Computed values

crystal	symmetry	case	functional	remark	result
monoclinic SrAgCrSe3	No. 11	Pb-for-Ag substitution, on 1 of 4 sublattice sites	DFT (r2SCAN)	-	net spin magnetisation per cell 13 μ_B; largest local magnetic moment (spin contribution) 3.548 μ_B
hexagonal LaH3O3	-	neutral native H interstitial, 28-atom cell, chemical potentials of the pure elements	DFT (r2SCAN)	-	defect formation energy 2.05 eV
tetragonal ordered Ag2Te0.5Se2.5	No. 87	(110)-oriented surface, 6.2 Å thick film	optB88-vdW	-	density of electronic states g(E) within roughly 0.2 eV on either side of the Fermi level 0.623 states/eV per atom
monoclinic ZrTiS2Se2	No. 10	-	rVV10	-	density of electronic states g(E) within roughly 0.4 eV on either side of the Fermi level 0.236 states/eV per atom; G_Hill 23.63 GPa; Young's modulus (Voigt–Reuss–Hill average) 58.70 GPa; Poisson's ratio (Hill) 0.242
hexagonal LaPdIn	No. 189	(10-10)-oriented surface, 13.1 Å thick film	DFT (r2SCAN)	-	density of electronic states g(E) within roughly 0.2 eV on either side of the Fermi level 0.749 states/eV per atom
monoclinic Sr2Ni2SnSi3	No. 8	-	hybrid DFT (HSE06)	-	density of electronic states g(E) within roughly 0.4 eV on either side of the Fermi level 0.318 states/eV per atom; ΔE_mix vs. Cmcm SrNiSi2 and Cmcm SrNiSn2 23.53 meV atom⁻¹
tetragonal Ti5Ni3	No. 123	(110)-oriented surface, 10.5 Å thick film	DFT-PBEsol	-	density of electronic states g(E) within roughly 0.2 eV on either side of the Fermi level 1.233 states/eV per atom
MoAl2	Cmcm	-	PET-MAD-S 1.6 (machine-learned potential)	-	cell volume per atom 15.0 Å³/atom
Ni4Cu3Al	Pmm2	Hg substituting for Al, 1 in 4	DFT-PBEsol	-	density of electronic states g(E) within roughly 0.4 eV on either side of the Fermi level 0.862 states/eV per atom
rhombohedral Zr3NbS8	No. 166	ultrathin sheet, 2-layer-thick film	hybrid DFT (HSE06)	-	density of electronic states g(E) within roughly 0.2 eV on either side of the Fermi level 0.370 states/eV per atom
tetragonal Sc4Ti4SiGe3	No. 107	-	PET-OMAD-S (machine-learned potential)	-	B0 91 GPa
MgCu2Zn4	I4/mmm	neutral Cu vacancy, 28-atom cell	DFT-PBEsol	-	density of electronic states g(E) within roughly 0.4 eV on either side of the Fermi level 0.307 states/eV per atom
orthorhombic Cu2GeSSe2	No. 36	(100)-oriented surface, 5.8 Å thick film	BLYP	doubtful: it includes the strain energy of another functional's geometry	surface formation energy 0.10 J/m2
orthorhombic Pb7HgTe8	No. 47	neutral Pb vacancy (site 2 of 4), 32-atom cell, chemical potentials of the pure elements	hybrid DFT (HSE06)	doubtful: it includes the strain energy of another functional's geometry	defect formation energy 2.40 eV
Ag4SiGeS6	Cm	-	hybrid DFT (HSE06)	-	median optical transition energy 6.817 eV; ΔE_mix vs. Cmc21 Ag2GeS3 and Cmc21 Ag2SiS3 0.105 meV atom⁻¹
Na2Ta2SeS3	P3m1	-	hybrid DFT (HSE06)	-	calculated bandgap 0.98 eV
monoclinic K2Li2PbO4	No. 12	neutral native Li interstitial, 27-atom cell, chemical potentials of the pure elements	hybrid DFT (HSE06)	doubtful: it includes the strain energy of another functional's geometry	defect formation energy -0.11 eV
orthorhombic V3GaC	No. 63	-	DFT (r2SCAN)	-	density of electronic states g(E) within roughly 0.4 eV on either side of the Fermi level 0.641 states/eV per atom
HfNi3Ge2	P63/mmc	neutral Hf vacancy, 36-atom cell	DFT (r2SCAN)	-	density of electronic states g(E) within roughly 0.4 eV on either side of the Fermi level 0.575 states/eV per atom
TiNiSb	F-43m	(110) surface, 6.2 Å film	DFT (r2SCAN)	-	vacuum work function 4.33 eV
cubic ScHfCuGa	No. 216	-	DFT (r2SCAN)	-	spin polarisation of the electronic states near the Fermi level 2.41 %; largest local magnetic moment (spin contribution) 0.302 μ_B
orthorhombic FeGeOSe	No. 29	ultrathin sheet, 1L	hybrid DFT (HSE06)	not the ground state	net spin moment 1.00 Bohr magnetons per atom
orthorhombic SrMg2O3	No. 71	(010)-oriented surface, 8.3 Å thick film	DFT (r2SCAN)	-	ionization energy 4.63 eV
trigonal GaBAs2	No. 156	-	DFT (r2SCAN)	-	enthalpy of formation -0.04 eV atom⁻¹